Crystal; Symmetry; Functional; Formation energy from the elements [eV per atom]; expt.
iridium disulfide; P-3m1; optB86b-vdW; -0.35; IrS2 (Pnma): formation enthalpy -0.4768 eV/atom